DFT-PBEsol gives ordered LaPtSb0.5P0.5 (P3m1) (remark: without LO-TO splitting) a highest Γ-point phonon frequency of 222 1/cm.
MACE-MPA-0 (machine-learned potential) gives TaFeRhZn (F-43m) (remark: without LO-TO splitting) a highest Γ-point phonon frequency of 216 1/cm.
DFT-PBEsol predicts that IrY2Si2 (C2/m) (remark: without LO-TO splitting) has a highest Γ-point phonon frequency of 375 1/cm.
PET-OMat-S (machine-learned potential) predicts that Ni2Ru5 (R-3m) (remark: without LO-TO splitting) has a highest Γ-point phonon frequency of 238 1/cm.
PET-OMAD-S (machine-learned potential) gives AuScY2 (Imm2) (remark: without LO-TO splitting) a highest Γ-point phonon frequency of 206 1/cm.
PET-MAD-S 1.6 (machine-learned potential) gives KFrI2 (R-3m) (remark: without LO-TO splitting) a highest Γ-point phonon frequency of 100 1/cm.
DFT-r2SCAN gives CuScOS (P4/nmm) (remark: without LO-TO splitting) a highest Γ-point phonon frequency of 592 1/cm.
PET-OMat-S (machine-learned potential) predicts that AgMn2Hf3 (P4/mmm) (remark: without LO-TO splitting) has a highest Γ-point phonon frequency of 236 1/cm.
PET-MAD-S 1.6 (machine-learned potential) gives In5S7 (C2/m) (remark: without LO-TO splitting) a highest Γ-point phonon frequency of 321 1/cm.
PET-OMat-S (machine-learned potential) predicts that FeMoTi2 (P4/mmm) (remark: without LO-TO splitting) has a highest Γ-point phonon frequency of 309 1/cm.
PET-OMat-S (machine-learned potential) predicts that Cu6Au5Pt (Immm) (remark: without LO-TO splitting) has a highest Γ-point phonon frequency of 196 1/cm.
MACE-MPA-0 (machine-learned potential) gives InGa4As2Sb3 (I-4m2) (remark: without LO-TO splitting) a highest Γ-point phonon frequency of 222 1/cm.
PET-MAD-S 1.6 (machine-learned potential) gives NbHfCN (P3m1) (remark: without LO-TO splitting) a highest Γ-point phonon frequency of 674 1/cm.
DFT-PBEsol predicts that TiHf2Mg2 (I4/mmm) (remark: without LO-TO splitting) has a highest Γ-point phonon frequency of 247 1/cm.
rVV10 predicts that NiBi2F8 (C2/m) (remark: not the ground state; without LO-TO splitting) has a highest Γ-point phonon frequency of 412 1/cm.
SevenNet-0 (machine-learned potential) gives InAgCa2 (Pmma) (remark: without LO-TO splitting) a highest Γ-point phonon frequency of 149 1/cm.
SevenNet-l3i5 (machine-learned potential) predicts that ordered Hf0.5Ti1.5CN (P4mm) (remark: without LO-TO splitting) has a highest Γ-point phonon frequency of 654 1/cm.
SevenNet-0 (machine-learned potential) gives ordered Li3As0.5Sb0.5 (P-6m2) (remark: without LO-TO splitting) a highest Γ-point phonon frequency of 427 1/cm.
MACE-MPA-0 (machine-learned potential) predicts that Pd2P (Cmc21) (remark: doubtful: it relaxed to a cell whose proportions differ from the given one's by over 8%; without LO-TO splitting) has a highest Γ-point phonon frequency of 352 1/cm.
MACE-MPA-0 (machine-learned potential) gives SrTeO4 (P2/c) (remark: without LO-TO splitting) a highest Γ-point phonon frequency of 729 1/cm.
PET-OMAD-S (machine-learned potential) predicts that V2Ti (P6_3/mmc) (remark: without LO-TO splitting) has a highest Γ-point phonon frequency of 341 1/cm.
DFT-PBEsol gives CuPd2Pt (Cmcm) (remark: without LO-TO splitting) a highest Γ-point phonon frequency of 229 1/cm.
MEAM (force field) predicts that NiPd2 (C2/m) (remark: without LO-TO splitting) has a highest Γ-point phonon frequency of 227 1/cm.
PET-OMat-S+D3(BJ) (machine-learned potential) gives ordered Ga0.8Al0.2As0.2Sb0.8 (Cm) (remark: without LO-TO splitting) a highest Γ-point phonon frequency of 343 1/cm.